First-principles data

O_i point defect near the interface of a-Al2O3 on a-InGa3Zn2O8, 2.9 Å from interface 2 in a-Al2O3, bonded to 2 O for q = +2 and to 3 Al for q = -2 / HSE06 (remark: one site in one model; the glass itself may hold the carrier; this method missed its lab check) / E(0/-2) − EV, with EV of amorphous InGa3Zn2O8: 2.28 eV / trap depth below the conduction band of amorphous InGa3Zn2O8, 0/-2 transition: 0.58 eV / E(0/-2) − EV, with EV of amorphous Al2O3: 1.96 eV / trap depth below the conduction band of amorphous Al2O3, 0/-2 transition: 3.48 eV
Hf1 O4 Si1 (I4_1/amd, no. 141), P-on-O substitution / G₀W₀@r²SCAN + r²SCAN relaxation energies (remark: an unsure finite-size correction; the host's gap may be too narrow; not converged with the cell's size; not checked against measurements) / E(5+/3+) - E_VBM: 3.11 eV / E(3+/+) - E_VBM: 3.22 eV
CH3CH(CH3)NC(CH3)NC(CH3)2O adsorbed on Cu(111) / RPBE//rev-vdW-DF2 (remark: the same calculation in rev-vdW-DF2 missed its lab check) / formation energy w.r.t. CH4(g) + NH3(g) + H2O(g) + H2(g): 10.58 eV
TiO2 (structure type: anatase), -2% biaxially strained (001) film, I41/amd structure, axes as in the parent anatase cell, taking a ≤ b / PBEsol (remark: not checked against measurements) / a-axis lattice constant: 3.694 Å / unit cell parameter b: 3.694 Å / unit-cell dimension c: 9.869 Å / V/Z: 33.68 Å³